r2SCAN+rVV10 predicts that CsCdRuCl<sub>6</sub> [No. 5] has a magnetic ordering (Curie) temperature of 3.7 K, a T<sub>MF</sub> of 8.6 K, a Curie-Weiss temperature θ<sub>CW</sub> of 8.6 K and a magnon bandwidth W of 8.4 meV.